Relaxed structures from a DFT study of cyclo[C(CH3)CH2CH2CH2CH2] adsorbed on Hf/N-terminated HfN(100)

They can include metastable forms and reference structures, such as a clean host or a free molecule. Learned potentials proposed many of the starting structures, and made any amorphous part.

A slab (C6H11Hf40N40), relaxed in rev-vdW-DF2 with the first 40 atoms held:
97
Lattice="10.1277 0 0 0 10.1277 0 0 0 25" pbc="T T F"
N 0.01 0 6
Hf 5.074 0 6
N 3.048 1.013 6
Hf 8.112 1.013 6
Hf 1.023 2.026 6
N 6.087 2.026 6
Hf 4.061 3.038 6
N 9.125 3.038 6
N 2.035 4.051 6
Hf 7.099 4.051 6
Hf 0.01 5.064 6
N 5.074 5.064 6
Hf 3.048 6.077 6
N 8.112 6.077 6
N 1.023 7.089 6
Hf 6.087 7.089 6
N 4.061 8.102 6
Hf 9.125 8.102 6
Hf 2.035 9.115 6
N 7.099 9.115 6
Hf 0.01 0 8.265
N 5.074 0 8.265
Hf 3.048 1.013 8.265
N 8.112 1.013 8.265
N 1.023 2.026 8.265
Hf 6.087 2.026 8.265
N 4.061 3.038 8.265
Hf 9.125 3.038 8.265
Hf 2.035 4.051 8.265
N 7.099 4.051 8.265
N 0.01 5.064 8.265
Hf 5.074 5.064 8.265
N 3.048 6.077 8.265
Hf 8.112 6.077 8.265
Hf 1.023 7.089 8.265
N 6.087 7.089 8.265
Hf 4.061 8.102 8.265
N 9.125 8.102 8.265
N 2.035 9.115 8.265
Hf 7.099 9.115 8.265
Hf 5.073 0.004 10.532
Hf 8.116 1.012 10.532
Hf 1.038 2.047 10.53
Hf 4.04 3.048 10.534
Hf 7.101 4.049 10.532
Hf 0.033 5.052 10.527
Hf 3.035 6.056 10.531
Hf 6.085 7.091 10.528
Hf 9.128 8.098 10.533
Hf 2.036 9.115 10.536
N 0.015 0.007 10.558
N 3.047 1.013 10.553
N 6.082 2.03 10.559
N 9.129 3.038 10.556
N 2.035 4.052 10.56
N 5.072 5.064 10.56
N 8.12 6.071 10.558
N 1.024 7.087 10.558
N 4.058 8.096 10.558
N 7.1 9.115 10.552
Hf 3.053 1.012 12.719
Hf 6.093 2.022 12.711
Hf 9.119 3.038 12.718
Hf 5.083 5.065 12.714
Hf 8.108 6.08 12.707
Hf 1.025 7.089 12.722
Hf 4.065 8.108 12.708
Hf 7.101 9.114 12.713
Hf 0.009 10.122 12.71
N 1.021 2.021 12.803
N 4.065 3.039 12.832
N 0.003 5.066 12.799
N 3.057 6.077 12.816
N 5.079 0.003 12.854
N 8.118 1.01 12.856
Hf 2.032 4.047 12.926
N 7.1 4.053 12.854
N 6.085 7.09 12.853
N 9.124 8.098 12.856
N 2.038 9.114 12.859
H 3.013 1.546 15.094
H 9.828 3.332 15.109
H 0.768 6.109 15.209
C 1.786 4.155 15.282
H 0.7 1.172 15.375
H 2.543 6.213 15.467
H 3.944 3.72 15.661
C 1.642 5.622 15.7
C 0.582 3.338 15.8
C 2.628 1.993 16.042
C 1.087 1.907 16.102
C 2.939 3.492 16.062
H 0.177 3.793 16.731
H 3.126 1.43 16.845
H 1.454 5.724 16.793
H 0.751 1.573 17.095
H 2.936 3.834 17.123

A slab (C6H11Hf40N40), relaxed in rev-vdW-DF2 with the first 40 atoms held:
97
Lattice="10.1277 0 0 0 10.1277 0 0 0 25" pbc="T T F"
N 0.01 0 6
Hf 5.074 0 6
N 3.048 1.013 6
Hf 8.112 1.013 6
Hf 1.023 2.026 6
N 6.087 2.026 6
Hf 4.061 3.038 6
N 9.125 3.038 6
N 2.035 4.051 6
Hf 7.099 4.051 6
Hf 0.01 5.064 6
N 5.074 5.064 6
Hf 3.048 6.077 6
N 8.112 6.077 6
N 1.023 7.089 6
Hf 6.087 7.089 6
N 4.061 8.102 6
Hf 9.125 8.102 6
Hf 2.035 9.115 6
N 7.099 9.115 6
Hf 0.01 0 8.265
N 5.074 0 8.265
Hf 3.048 1.013 8.265
N 8.112 1.013 8.265
N 1.023 2.026 8.265
Hf 6.087 2.026 8.265
N 4.061 3.038 8.265
Hf 9.125 3.038 8.265
Hf 2.035 4.051 8.265
N 7.099 4.051 8.265
N 0.01 5.064 8.265
Hf 5.074 5.064 8.265
N 3.048 6.077 8.265
Hf 8.112 6.077 8.265
Hf 1.023 7.089 8.265
N 6.087 7.089 8.265
Hf 4.061 8.102 8.265
N 9.125 8.102 8.265
N 2.035 9.115 8.265
Hf 7.099 9.115 8.265
Hf 8.11 1.012 10.532
Hf 1.024 2.021 10.533
Hf 4.06 3.038 10.536
Hf 7.098 4.056 10.531
Hf 0.013 5.061 10.53
Hf 3.062 6.095 10.534
Hf 6.063 7.099 10.529
Hf 9.124 8.102 10.532
Hf 2.058 9.103 10.531
Hf 5.061 10.105 10.528
N 3.05 1.01 10.558
N 6.082 2.018 10.558
N 9.125 3.038 10.552
N 2.039 4.056 10.559
N 5.075 5.065 10.552
N 8.106 6.081 10.557
N 1.025 7.089 10.561
N 4.062 8.102 10.56
N 7.097 9.114 10.556
N 0.017 10.122 10.559
Hf 0.004 0.001 12.709
Hf 3.049 1.011 12.722
Hf 6.091 2.03 12.707
Hf 9.125 3.037 12.713
Hf 2.033 4.044 12.711
Hf 5.071 5.06 12.719
Hf 8.115 6.072 12.709
Hf 1.015 7.084 12.715
Hf 7.105 9.117 12.718
N 5.082 0.005 12.799
N 3.044 6.074 12.832
N 6.09 7.085 12.801
N 2.031 9.111 12.818
N 8.109 1.015 12.855
N 1.021 2.018 12.857
N 4.061 3.035 12.856
N 7.102 4.054 12.854
N 0.013 5.061 12.854
Hf 4.068 8.1 12.927
N 9.125 8.099 12.855
H 4.761 5.501 15.087
H 6.383 8.895 15.105
H 3.882 0.379 15.215
C 4.213 8.329 15.283
H 6.852 6.561 15.368
H 2.388 9.543 15.472
H 2.729 6.704 15.663
C 3.465 9.597 15.704
C 5.669 8.379 15.797
C 4.812 6.085 16.036
C 6.106 6.925 16.096
C 3.676 7.112 16.062
H 5.73 8.984 16.728
H 4.745 5.334 16.837
H 3.556 9.787 16.797
H 6.576 6.852 17.088
H 3.48 7.387 17.124

A slab (C6H11Hf40N40), relaxed in rev-vdW-DF2 with the first 40 atoms held:
97
Lattice="10.1277 0 0 0 10.1277 0 0 0 25" pbc="T T F"
N 0.01 0 6
Hf 5.074 0 6
N 3.048 1.013 6
Hf 8.112 1.013 6
Hf 1.023 2.026 6
N 6.087 2.026 6
Hf 4.061 3.038 6
N 9.125 3.038 6
N 2.035 4.051 6
Hf 7.099 4.051 6
Hf 0.01 5.064 6
N 5.074 5.064 6
Hf 3.048 6.077 6
N 8.112 6.077 6
N 1.023 7.089 6
Hf 6.087 7.089 6
N 4.061 8.102 6
Hf 9.125 8.102 6
Hf 2.035 9.115 6
N 7.099 9.115 6
Hf 0.01 0 8.265
N 5.074 0 8.265
Hf 3.048 1.013 8.265
N 8.112 1.013 8.265
N 1.023 2.026 8.265
Hf 6.087 2.026 8.265
N 4.061 3.038 8.265
Hf 9.125 3.038 8.265
Hf 2.035 4.051 8.265
N 7.099 4.051 8.265
N 0.01 5.064 8.265
Hf 5.074 5.064 8.265
N 3.048 6.077 8.265
Hf 8.112 6.077 8.265
Hf 1.023 7.089 8.265
N 6.087 7.089 8.265
Hf 4.061 8.102 8.265
N 9.125 8.102 8.265
N 2.035 9.115 8.265
Hf 7.099 9.115 8.265
Hf 8.108 1.012 10.533
Hf 1.021 2.022 10.529
Hf 4.061 3.041 10.533
Hf 7.096 4.055 10.533
Hf 0.013 5.063 10.528
Hf 3.062 6.098 10.532
Hf 6.062 7.101 10.526
Hf 9.122 8.106 10.533
Hf 2.056 9.103 10.534
Hf 5.062 10.105 10.531
N 3.049 1.011 10.559
N 6.081 2.019 10.559
N 9.123 3.039 10.552
N 2.039 4.058 10.558
N 5.074 5.067 10.551
N 8.104 6.082 10.559
N 1.024 7.089 10.56
N 4.063 8.101 10.563
N 7.096 9.114 10.551
N 0.016 10.124 10.559
Hf 0.004 0.003 12.711
Hf 3.043 1.02 12.714
Hf 6.088 2.031 12.71
Hf 9.123 3.039 12.713
Hf 2.031 4.048 12.709
Hf 5.071 5.059 12.721
Hf 8.113 6.073 12.709
Hf 1.013 7.088 12.714
Hf 7.105 9.119 12.717
N 5.069 0.007 12.821
N 3.037 6.076 12.817
N 6.096 7.084 12.788
N 2.034 9.116 12.837
N 8.107 1.017 12.856
N 1.019 2.022 12.854
N 4.056 3.038 12.855
N 7.1 4.055 12.855
N 0.011 5.063 12.852
Hf 4.068 8.099 12.934
N 9.123 8.101 12.855
H 4.886 5.765 14.968
H 6.387 8.974 14.97
C 4.391 7.925 15.261
C 4.444 6.454 15.743
H 7.151 6.83 15.696
H 2.256 8.237 15.725
C 5.752 8.503 15.763
H 3.222 9.719 15.763
H 3.446 6.041 15.961
C 3.245 8.64 16.004
C 6.527 7.358 16.445
H 5.585 9.334 16.473
C 5.422 6.414 16.924
H 3.331 8.566 17.109
H 5.783 5.403 17.168
H 7.2 7.703 17.243
H 4.935 6.823 17.825
